Task: estimate the ωB97M-V//ωB97X-D3(BJ) result for the gas-phase dissociation ZrCl4(py) → ZrCl4 + pyridine (py: pyridine) (remark: not checked against measurements).
Answer: bond dissociation energy at 0 K 0.99 eV

Q: What does ωB97M-V//ωB97X-D3(BJ) give for the gas-phase dissociation n-C3F7 → C2F4 + CF3 (parent molecule: heptafluoropropyl radical) (remark: not checked against measurements)?
A: The bond dissociation energy at 0 K is 1.80 eV.

Task: estimate the ωB97M-V//ωB97X-D3(BJ) result for the gas-phase dissociation WO2Et2 → W(O)Et2 + O (remark: not checked against measurements; a ground state's spin is unsure).
Answer: bond dissociation energy at 0 K 7.54 eV

Q: What does B2GP-PLYP-D3(BJ)//ωB97X-D3(BJ) give for the gas-phase dissociation GeHMe3 → GeHMe2 + CH3 (remark: not checked against measurements)?
A: The bond dissociation energy at 0 K is 3.36 eV.

Task: estimate the PBE0-D3(BJ)//ωB97X-D3(BJ) result for cleavage of the SOBr–O bond in gas-phase SO$_{2}$Br (remark: not checked against measurements).
Answer: bond dissociation energy at 0 K 3.71 eV

Q: What does ωB97M-V//ωB97X-D3(BJ) give for cleavage of the NHCl–Cl bond in gas-phase NHCl$_{2}$ (remark: not checked against measurements)?
A: The bond dissociation energy at 0 K is 2.03 eV.

Q: What does PBE0-D3(BJ)//ωB97X-D3(BJ) give for YCl$_{3}$(AsH$_{3}$) → YCl$_{3}$ + AsH$_{3}$ (gas phase) (remark: not checked against measurements)?
A: The bond dissociation energy at 0 K is 0.76 eV.

Task: estimate the PBE0-D3(BJ)//ωB97X-D3(BJ) result for the gas-phase dissociation TeMe2 → TeMe + CH3 (remark: not checked against measurements).
Answer: bond dissociation energy at 0 K 2.19 eV

Task: estimate the r2SCAN-D4//ωB97X-D3(BJ) result for cleavage of the YClBr–Cl bond in gas-phase YCl$_{2}$Br (remark: not checked against measurements).
Answer: bond dissociation energy at 0 K 5.33 eV

Q: What does r2SCAN-D4//ωB97X-D3(BJ) give for cleavage of the PCl$_{2}$–H bond in gas-phase PHCl$_{2}$ (remark: not checked against measurements)?
A: The bond dissociation energy at 0 K is 2.89 eV.

Q: What does PBE0-D3(BJ)//ωB97X-D3(BJ) give for ZrCl$_{4}$(CO) → ZrCl$_{4}$ + CO (gas phase) (remark: not checked against measurements)?
A: The bond dissociation energy at 0 K is 0.27 eV.

Q: What does PBE0-D3(BJ)//ωB97X-D3(BJ) give for the gas-phase dissociation WF5(SMe) → WF4(SMe) + F (remark: not checked against measurements)?
A: The bond dissociation energy at 0 K is 4.08 eV.